Calculated properties

## Al₄TeSeS₂ (space group R3m)
PET-OMAD-S+D3(BJ) (machine-learned potential) results
remark: without LO-TO splitting
highest optical phonon frequency at Γ: 463 cm⁻¹